DFT results

Crystal  Symmetry  Case  Method  Remark  Result
amorphous InGaZnO4 of low density (5.24 g/cm³)  -  Ga atom (bonded to 4 O at 1.83 to 1.89 Å), defect-free, quenched sample 6  r²SCAN with semicore states  such values missed their lab check; a learned potential made the glass  ⁷¹Ga QCC (C_Q) -19.2 MHz
HF2⁻-induced Si–Si bond breaking in water at a Si(OH)2-Si edge position of the H-passivated Si10 cage mimicking Si(100)  -  extra explicit waters: 3, etchant: 1 M, mechanism: associative  ωB97M-V/SMD//B3LYP-D4  this method missed its lab check  gas-phase electronic contribution to the activation free energy at 25 °C -123.5 kJ/mol; continuum solvation correction ΔΔG_solv to the free-energy barrier at 25 °C 106.6 kJ/mol; ΔZPE term of the free-energy barrier ΔG‡ at 25 °C 8.4 kJ/mol; thermal enthalpy term ΔH‡_therm of the Gibbs energy of activation at 25 °C -2.6 kJ/mol; activation entropy term −TΔS‡ at 25 °C 61.8 kJ/mol
polar orthorhombic (Pca21) HfO2 with Lu on 6.25% of the cation sites and Nb on 6.25% of the cation sites  -  stress-free, one quasi-random Hf28Lu2Nb2O64 cell, single domain, axis 1 the long one and 3 along the polarization as counted from fluorite  r²SCAN+rVV10  not checked against measurements  elastic constant C44 95 GPa; elastic constant C55 96 GPa; elastic constant C66 137 GPa
single gas-phase pair of neutral Ar and Ru atoms  -  lowest-lying electronic state obtained  scalar-relativistic r²SCAN  -  energy of the HOMO with the atoms 3.25 Å apart -4.23 eV
electron-attachment-induced cleavage of vapor-phase WCl2(NH2) into neutral WCl(NH2) and the atomic chlorine anion  -  -  CCSD(T)//ωB97X-D3(BJ)  not checked against measurements; a ground state's spin is unsure  thermodynamic threshold (T = 0 K) 1.02 eV
amorphous In-Ga-Zn oxide (In:Ga:Zn = 3:2:1)  -  O atom (bonded to 3 In and 1 Zn; 2.36 Å from the defect) at interstitial H (charge -1; as H on metal; nearest metals In at 1.9 Å, In at 1.9 Å, Zn at 2.7 Å, In at 3.2 Å and In at 3.3 Å)  r²SCAN  such values missed their lab check; a learned potential made the glass; usually not the lowest form at this charge  C_Q (e²qQ/h) of ¹⁷O -1.73 MHz; asymmetry η_Q of the quadrupole coupling tensor 0.80
Be1 Cu1  No. 221  -  LAK  not checked against measurements  G/A (ballistic) across (001) 1.14 ×10¹⁵ S/m²; G/A (ballistic) across (110) 1.16 ×10¹⁵ S/m²; G/A (ballistic) across (111) 1.22 ×10¹⁵ S/m²; orientation-averaged ballistic conductance per unit area 1.18 ×10¹⁵ S/m²
clean (0001) facet of Ru  -  HfI4 adsorbed on a full inhibitor layer of acetic acid (bound by AcOH → C2H3O2* + ½ H2; 7.6 per nm²), less one molecule per cell,, supercell area of 1.57 nm²  transition-state theory on optB88-vdW//r²SCAN+rVV10  not checked against measurements; with estimated vibrations  lg(k_des/s⁻¹), molecular desorption, T = 150 °C 12.0
α-aluminum(III) oxide  -  Al self-interstitial (Al_i), charge +2, spin 1/2, about C3 symmetry, nucleus: Al with 6 O at 1.91 to 1.99 Å and 1 Al at 2.25 Å, part of the defect, 2.25 Å from the atom with the most spin  PBEsol on HSE06 geometries  this charge is never the stable one  ²⁷Al quadrupolar coupling constant -11.3 MHz; spin density integrated over the atom's Voronoi cell 0.182 electrons
amorphous In-Ga-Zn-O (In:Ga:Zn = 2:1:1)  -  O atom (neighbours Ga at 1.82 Å (which has 4 O), In at 2.19 Å (6 O), In at 2.34 Å (6 O), In at 2.35 Å (5 O)), melt-quench model no. 4, without defects  r²SCAN  not checked against measurements; a learned potential made the glass  initial-state ΔBE(O 1s) vs. the O mean in the defect-free film -0.29 eV
an adatom of Au on free-standing monolayer PdS2 (pentagonal)  -  -  HSE06  a hybrid suits the metal reservoir poorly; not checked against measurements  E^f[D^0] with fcc Au as the Au reservoir 2.37 eV
gaseous SiH(OSiH3)  -  name: hydrido(siloxo)silicon  ωB97M-V//ωB97X-D3(BJ)  -  ground-state spin multiplicity (2S + 1) 1